Computed values

## ScRu4Sn3 (space group I4/mmm), (100) surface, 4.5 Å film
DFT-PBEsol results
WF: 4.49 eV

## V7Rh(100) (space group No. 139), d_slab = 6.3 Å
DFT-r2SCAN results
WF: 4.76 eV

## AuAsTe(100) (space group No. 12), d_slab = 11.9 Å
v2-sregTM results
WF: 4.71 eV

## Y3RhGa3Sn2, (10-10)-cut slab, about 12 Å thick, orientation given in the ordered crystal's axes, with silicon in place of the outermost tin
HSE12s results
WF: 3.15 eV

## YCu4Al2(101) (space group No. 139), d_slab = 4.0 Å
DFT-PBEsol results
WF: 4.69 eV

## SrAu4ZnIn(100) (space group No. 119), d_slab = 10.6 Å
DFT-PBEsol results
WF: 4.60 eV

## CoNi2Se4(010) (space group No. 12), d_slab = 5.4 Å
DFT-PBEsol results
WF: 5.10 eV

## ScCo2(10-10) (space group No. 194), d_slab = 8.2 Å
HSE03 results
WF: 3.49 eV

## Ti4WCo3(110) (space group No. 123), d_slab = 8.5 Å
r2SCAN+rVV10 results
WF: 4.42 eV

## CaPtP(11-20) (space group No. 187), d_slab = 4.0 Å
DFT-HSE06 results
WF: 4.15 eV

## Sc3Pt2Ga3(10-10) (space group No. 189), d_slab = 6.1 Å
r2SCAN+SOC results
WF: 3.52 eV

## AuCu3In(001) (space group No. 74), d_slab = 6.4 Å
DFT-HSE06 results
WF: 4.06 eV

## Ru5Ir4 (space group I4/mmm), (100) surface, 8.0 Å film
DFT-PBEsol results
WF: 4.59 eV

## SrAu2Cu (space group R-3m), (10-10) surface, 3.8 Å film
DFT-PBEsol results
WF: 4.56 eV

## NiAu2, (001)-cut slab, roughly 13 angstroms thick
DFT-HSE06 results
remark: doubtful
WF: 4.67 eV

## TiSi(100) (space group No. 65), d_slab = 12.6 Å
r2SCAN+rVV10 results
WF: 3.91 eV

## Ir2PdSn4(10-11) (space group No. 166), d_slab = 10.8 Å
MS-PBEl results
WF: 4.24 eV

## Y5Ag(110) (space group No. 123), d_slab = 10.0 Å
SOGGA results
WF: 2.86 eV

## Mo2C (space group R-3m), (11-20) surface, 7.4 Å film
r2SCAN+SOC results
WF: 4.02 eV
measured: Mo2C (phase not stated): work function 4.74 eV

## La2NiAl4Ge2 (space group I4/mmm), (101) surface, 16.6 Å film
DFT-PBEsol results
WF: 3.57 eV

## Nb2CoNi3(10-10) (space group No. 194), d_slab = 12.3 Å
HISS results
remark: doubtful
WF: 4.25 eV

## BaVNiP2 (space group I-4m2), (100) surface, 5.8 Å film
DFT-PBEsol results
remark: doubtful: the cells may differ in a second way, such as a distortion that only some of them made, so their differences needn't come from the stated change
WF: 3.65 eV

## SrWGaO5(110) (space group No. 15), d_slab = 10.3 Å
DFT-PBEsol results
WF: 2.74 eV

## RhCo2 (space group P4/nmm), (100) surface, 5.2 Å film
DFT-PBEsol results
WF: 4.66 eV

## TaRu2Fe(110) (space group No. 225), d_slab = 4.3 Å
DFT-r2SCAN results
WF: 4.52 eV

## Hf4VN4 (space group I4/m), (100) surface, 3.4 Å film
DFT-HSE06 results
WF: 2.72 eV

## HfIrSn, (110)-cut slab, about 9 Å thick, with ruthenium in place of the outermost iridium
DFT-PBEsol results
WF: 4.06 eV

## Heusler MnCu2In(110), d_slab = 8.6 Å
SCAN+rVV10 results
WF: 4.49 eV

## Hf6PtTe2(10-10) (space group No. 189), d_slab = 6.6 Å
DFT-PBEsol results
WF: 3.91 eV

## YMnSiN(100) (space group No. 129), d_slab = 5.4 Å
DFT-HSE06 results
remark: doubtful
WF: 3.45 eV

## Cu3ZnAl2(001) (space group No. 74), d_slab = 18.8 Å
vdW-DF2 results
remark: doubtful
WF: 4.84 eV

## Mg6Pt5Ag(001) (space group No. 10), d_slab = 20.5 Å
DFT-HSE06 results
WF: 4.28 eV